Formula  Symmetry  Method  DOS within ~0.2 eV of E_F [states/eV per atom]
tetragonal CaTiPt₂Al  No. 119  HSE06  0.625